Computed values

We ran transition-state theory on optB88-vdW//r2SCAN+rVV10 on MoO2Cl2 adsorbed on a full inhibitor layer of CF3COOH (bound by CF3COOH + OH* → C2O2F3* + H2O; 3.6 per nm²), less one molecule per cell, on amorphous Al2O3 film surface with an areal OH density of 7.2/nm² (surface cell area 1.11 nm², p = 10 Pa) (remark: not checked against measurements; one patch of a glass that a learned potential made; the slab has a lower form; with estimated vibrations) and found that its log10(θ) at adsorption-desorption equilibrium for the intact molecule, 400 °C, reactions ignored is -5.8. We ran transition-state theory on HSE06-D3(BJ)//r2SCAN+rVV10 on MoOCl4 adsorbed on a full inhibitor layer of ethanol (bound by EtOH + OH* → C2H5O* + H2O; 3.4 per nm²) on amorphous SiO2 film surface with an areal OH density of 4.1/nm² (surface cell area 1.45 nm², p = 10 Pa) (remark: not checked against measurements; one patch of a glass that a learned potential made; the slab has a lower form; with estimated vibrations) and found that its log10(θ) at adsorption-desorption equilibrium for the intact molecule, 400 °C, reactions ignored is -7.7. When benzenethiol adsorbed on a-Si3N4 with an areal density of 4.3 per nm² for NH2 and 4.3 per nm² for NH (surface cell area 1.16 nm², p = 10 Pa) is calculated with transition-state theory on r2SCAN+rVV10 (remark: not checked against measurements; one patch of a glass that a learned potential made; the slab has a lower form), the log10(θ) at adsorption-desorption equilibrium for the intact molecule, 250 °C, reactions ignored is -6.0. We ran transition-state theory on r2SCAN+rVV10 on trimethoxy(phenyl)silane adsorbed on clean Mo(110) (surface cell area 1.12 nm², p = 10 Pa) (remark: crowded by its periodic images) and found that its log10(θ) at adsorption-desorption equilibrium for the intact molecule, 250 °C, reactions ignored is 0.0. We ran transition-state theory on rev-vdW-DF2//r2SCAN+rVV10 on tetrakis(ethylmethylamido)hafnium adsorbed on a full inhibitor layer of acetic acid (bound by AcOH → C2H3O2* + ½ H2; 7.6 per nm²) on clean Ru(0001) (surface cell area 1.57 nm², p = 10 Pa) (remark: not checked against measurements; the inhibitors move aside, over an unknown barrier; with estimated vibrations) and found that its log10(θ) at adsorption-desorption equilibrium for the intact molecule, 250 °C, reactions ignored is -11.8. We ran transition-state theory on ωB97M-V//r2SCAN+rVV10 on HfCl4 adsorbed on a full inhibitor layer of butylphosphonic acid (bound by BuPO3H2 + OH* → PC4H10O3* + H2O; 3.3 per nm²), less one molecule per cell, on amorphous HfO2 film surface with an areal OH density of 6.7/nm² (surface cell area 1.19 nm², p = 10 Pa) (remark: not checked against measurements; one patch of a glass that a learned potential made; with estimated vibrations) and found that its log10(θ) at adsorption-desorption equilibrium for the intact molecule, 250 °C, reactions ignored is 0.0. We ran transition-state theory on rev-vdW-DF2//r2SCAN+rVV10 on dicarbonyl(methylcyclopentadienyl)(nitrosyl)molybdenum adsorbed on a full inhibitor layer of acetylacetone (enol) (bound by Hacac → C5H7O2* + ½ H2; 2.7 per nm²) on clean W(110) (surface cell area 1.48 nm², p = 10 Pa) (remark: not checked against measurements; with estimated vibrations) and found that its log10(θ) at adsorption-desorption equilibrium for the intact molecule, 250 °C, reactions ignored is -10.0. When bis(tert-butylimido)bis(dimethylamido)molybdenum adsorbed on a full inhibitor layer of acetic acid (bound by AcOH → C2H3O2* + ½ H2; 5.6 per nm²) on clean (100) surface of TiN (surface cell area 1.78 nm², p = 10 Pa) is calculated with transition-state theory on optB88-vdW//r2SCAN+rVV10 (remark: not checked against measurements; its electronic state is in doubt; with estimated vibrations), the log10(θ) at adsorption-desorption equilibrium for the intact molecule, 250 °C, reactions ignored is -8.8.